KPO2F2 in I41 was studied in r2SCAN+rVV10, where its calculated lowest direct bandgap equals 6.05 eV.

La5OsS3Cl in Cm (no spin) was studied in r2SCAN meta-GGA, where its shear modulus equals 30 GPa and its E-modulus equals 77 GPa.

K2NiPdF6 in I4/m, tetragonal was studied in DFT (PBE), where its net magnetization equals 0.00 μ_B/atom.

Li2CoH4 in I4/mmm, tetragonal was studied in r2SCAN meta-GGA, where its E_form equals -0.34 eV per atom.

Within r2SCAN meta-GGA, BaCuInF7 in C2/c, monoclinic is found to have a calculated bandgap of 2.21 eV.

Within r2SCANh, LiCuAl2Se4 in I-4, tetragonal is found to have a net magnetization of 0.00 μ_B/atom.

Mn2CuAlSi3 in I4mm, tetragonal was studied in r2SCAN meta-GGA, where its E_form equals -0.20 eV per atom.

LiDy3Rh3 in R-3, rhombohedral was studied in DFT (PBE), where its volume per atom equals 19.6 Å3/atom.

FeCoIrAl in P4mm, tetragonal was studied in r2SCAN meta-GGA, where its E_form equals -0.58 eV per atom.

K2TeI6 in I4/m, tetragonal was studied in r2SCAN meta-GGA, where its E_form equals -0.85 eV per atom.

Within r2SCAN meta-GGA, ordered Ba0.5Ca0.5Hg2P2 in I-4m2, tetragonal is found to have a density ρ of 6.50 g/cm³, an energy relative to competing phases of 83 meV atom⁻¹ and a cohesive energy per atom of 2.46 eV per atom.

Ca3Sn2 in P4/mbm, tetragonal was studied in r2SCAN meta-GGA, where its net magnetization equals 0.10 μ_B/atom.

Within r2SCAN+rVV10, PbF4 in I4/mmm is found to have a density ρ of 6.66 g/cm³ and a cohesive energy per atom of 3.40 eV per atom. Experiment gives it a density of 6.7 g/cm³ (293 K) and a cohesive energy of 3.02 eV per atom (heats of formation).

Within r2SCAN+rVV10, LiZnSb in F-43m is found to have an E_form of -0.44 eV per atom.

NaVCl3 in Pnma (transition: Néel) was studied in r2SCAN+rVV10 fit to orders, where its MFA antiferromagnetic transition temperature T_N by energy-mapping analysis equals 16 K, its θ_CW (fit to energies of magnetic configurations) equals 2 K, its magnon bandwidth from energy mapping equals 4 meV and its magnon velocity v_m by energy-mapping analysis equals 0.9 km s⁻¹.

NiMn2O4Br in P4/nmm, tetragonal was studied in DFT (PBE), where its volume per atom equals 16.3 Å3/atom.